Computed values

Compound  Space group  Theory  V_zz at the Ca nucleus [×10²¹ V/m²]  Ca-site field-gradient asymmetry parameter  Ca quadrupolar coupling magnitude [MHz]  Highest ν_NQR(Ca) [MHz]  V_zz at the V nucleus [×10²¹ V/m²]  V-site field-gradient asymmetry parameter
orthorhombic VCaSb3  Pbcm  r2SCAN+rVV10  -0.66  0.06  0.654  0.140  1.22  0.08